[PET-OMat-S (machine-learned potential)] Ru-Co-Ni-Al compound Ru2CoNiAl4 (P4mm), at the lattice parameters of Ru2PtNiAl4: Voigt–Reuss–Hill shear modulus = 81.28 GPa, Young's modulus E in the Hill approximation = 203.9 GPa, second-order elastic constant C11 = 208.2 GPa, second-order elastic constant C12 = 106.1 GPa, second-order elastic constant C13 = 89.26 GPa, second-order elastic constant C33 = 261.5 GPa
[PET-MAD-S 1.6+D3(BJ) (machine-learned potential)] Br1 C3 N1 (P21/m): Voigt–Reuss–Hill shear modulus = 5.61 GPa, Young's modulus E in the Hill approximation = 14.64 GPa, VRH Poisson's ratio = 0.304